First-principles data

Task: estimate the DFT-r2SCAN result for hexagonal SrPd3Zn2 (space group P6/mmm, no. 191).
Answer: cell volume per atom 18.3 Å3/atom

Task: estimate the r2SCANh result for trigonal Ba8Ti3Nb4O24 (space group P-3m1, no. 164).
Answer: cell volume per atom 13.6 Å3/atom